Cu₂HgSnS₂Te₂ [C2] / HSE06 / formation enthalpy: -0.32 eV per atom
LaYGaIn [F4̄3m] / OFR2 / formation enthalpy: -0.57 eV per atom
VO₂ [Fm3̄m] / SCAN+rVV10 / formation enthalpy: -2.43 eV per atom; vs lab value: V2O4 (alpha, P21/c): formation enthalpy = -1427.2 kJ/mol (298 K)
Ag₂In₂SeSTe₂ [P1] / r2SCAN+rVV10 (remark: doubtful: it includes the strain energy of another functional's geometry) / formation enthalpy: -0.42 eV per atom
Li₂Ba₂PAs [P6̄m2] / r2SCAN+D3(BJ) (remark: doubtful: it includes the strain energy of another functional's geometry) / formation enthalpy: -1.15 eV per atom
AuGaSn [F4̄3m] / SCAN (remark: doubtful: it includes the strain energy of another functional's geometry) / formation enthalpy: -0.22 eV per atom
InGaS₂ [P2₁/m] / PET-OMAD-S (machine-learned potential) / formation enthalpy: -0.49 eV per atom
Mg₃Sc₂Ru [P4/mmm] / r2SCAN-L / formation enthalpy: -0.28 eV per atom
HfZrMoN3 [P63mc] / PET-OMat-S (machine-learned potential) / formation enthalpy: -1.19 eV per atom
Pb₂GeTe₂F₂ [P4̄m2] / SCAN+rVV10 / formation enthalpy: -1.07 eV per atom
La₄SnPb₃O₄ [I4mm] / MACE-MPA-0 (machine-learned potential) / formation enthalpy: -2.24 eV per atom
PbZrO₃ [R3̄] / HSE06 (remark: doubtful: it relaxed to a cell whose proportions differ from the given one's by over 8%) / formation enthalpy: -2.54 eV per atom
LaWN₃ [P2₁/m] / PBEsol / formation enthalpy: -1.11 eV per atom
Zn₃Se₂Te [Imm2] / HSE06 / formation enthalpy: -0.77 eV per atom
chalcopyrite BeSiN₂ [I4̄2d] / LDA / formation enthalpy: -1.58 eV per atom
CaCl₂ [Fm3̄m] / PBEsol / formation enthalpy: -2.42 eV per atom; vs lab value: CaCl2 (Pnnm): formation enthalpy = -190 kcal/mol, or -2.746 eV/atom
Ti₃RhMnCo [I4/mmm] / MACE-MPA-0 (machine-learned potential) / formation enthalpy: -0.54 eV per atom
BaMgPtO₃ [C2/m] / HSE06 / formation enthalpy: -1.81 eV per atom
ZrRuAl2 [Cmcm] / MS2 (remark: doubtful: it includes the strain energy of another functional's geometry) / formation enthalpy: -0.52 eV per atom
Cs₂Al₂Se₃S [Pm] / rev-vdW-DF2 / formation enthalpy: -1.26 eV per atom
Sr2LaNbO6 [Fm-3m] / MACE-MPA-0+D3(BJ) (machine-learned potential) / formation enthalpy: -3.08 eV per atom
A15 V3Pd [Pm-3n] / vdW-DF-C09 / formation enthalpy: -0.14 eV per atom
KNbF₆ [Fm3̄m] / HSE06 / formation enthalpy: -3.32 eV per atom
HfZrSn₂O₈ [Immm] / PBEsol / formation enthalpy: -2.60 eV per atom
YAgSe₂ [P3̄m1] / PBEsol / formation enthalpy: -1.20 eV per atom
FeCoNi₂ [P4/mmm] / SCAN (remark: doubtful: it includes the strain energy of another functional's geometry) / formation enthalpy: -0.14 eV per atom
RuCu3Al4 [Cmmm] / vdW-DF3-opt1 (remark: doubtful: it includes the strain energy of another functional's geometry) / formation enthalpy: -0.36 eV per atom
Ba₂P [Fm3̄m] / PBEsol / formation enthalpy: -0.86 eV per atom
WTi3C4 [P-6m2] / AM05 / formation enthalpy: -0.12 eV per atom
VNi₂Al [Fm3̄m] / r2SCAN / formation enthalpy: -0.40 eV per atom
HfAl2 [P6/mmm] / vdW-DF3-opt2 / formation enthalpy: -0.35 eV per atom
SrCu₂GeS₃Se [P1] / AM05 (remark: doubtful: it includes the strain energy of another functional's geometry) / formation enthalpy: -0.70 eV per atom